Zr3HfO8 (Amm2, No. 38) (+1% equibiaxial strain in (010), other strain components zero) was studied in GGA-PBEsol, where its energy relative to the unstrained cell equals 2.307 meV/atom and its mean in-plane stress, positive in tension equals 3.842 GPa.
Within GGA-PBEsol, SnZnCdO4 (Imma, No. 74) (uniaxial [100] strain of -3%) is found to have an energy relative to the unstrained cell of 4.466 meV/atom and a uniaxial stress, positive in tension of -3.566 GPa.